DFT results

| Compound | System | Theory | Remark | Result |
|---|---|---|---|---|
| amorphous indium zinc oxide with an atomic In:Zn ratio of 2:1 | In atom (bonded to 6 O at 2.17 to 2.29 Å), quenched sample no. 3, free of defects | r2SCAN meta-GGA | such values missed their lab check, which had only other elements; a learned potential made the glass | ¹¹⁵In nuclear quadrupole coupling constant (C_Q) 136 MHz; EFG asymmetry parameter η 0.53 |
| amorphous indium gallium oxide with an atomic In:Ga ratio of 2:1 | In atom (bonded to 6 O; 3.81 Å from the defect) at interstitial H (charge -1; as a hydroxyl; nearest metals Ga at 2.5 Å, In at 2.6 Å, In at 2.7 Å, Ga at 2.8 Å and In at 3.5 Å) | LAK on r²SCAN geometries | such values missed their lab check, which had only other elements; a learned potential made the glass; it may ionize in a larger cell; metals trap two of the electrons, and in HSE06 such forms are almost never as stable as charge +1 | ¹¹⁵In nuclear quadrupole coupling constant (C_Q) -196 MHz |